Task: estimate the r2SCAN+U result for BiMn$_2$PaO$_8$ [No. 119].
Answer: magnitude of the Mn spin magnetic moment with spin-orbit coupling 2.43 μB